bare Ta(110), surface Ta atom (bonded to 10 Ta, and to C of the adsorbate; level with the adsorbate-free surface's top heavy atom) beside the adsorbed product of the step Et* → CH2=CH2* + H* (earlier: Et is adsorbed alone), coverage 0.81 per nm² / RPBE ΔSCF on r2SCAN+rVV10 geometries (remark: the product may have lower forms) / core-level Ta 4f7/2 binding energy (from the Fermi level, calibrated to one measured line) 21.95 eV / core-level Ta 4f7/2 binding-energy shift (relative to the substrate's own line) 0.39 eV
layered hexagonal AlN co-doped with 4.17 cat% Ga and 4.17 cat% Y, held flat, stress-free, one quasi-random Al44Ga2Y2N48 cell / HSE06 on r2SCAN+rVV10 geometries (remark: not checked against measurements) / highest filled level relative to the wurtzite phase's (aligned at the anions) 1.18 eV / lowest empty level relative to the wurtzite phase's (aligned at the anions) 0.19 eV